We ran RPBE on a neutral selenium monovacancy in Hg<sub>3</sub>Zn<sub>3</sub>Se<sub>3</sub>Te<sub>2</sub>S (P31m) (36-atom simulation cell, with respect to the elemental phases) (remark: doubtful: it includes the strain energy of another functional's geometry) and found that its E<sub>form</sub> is 1.1 eV.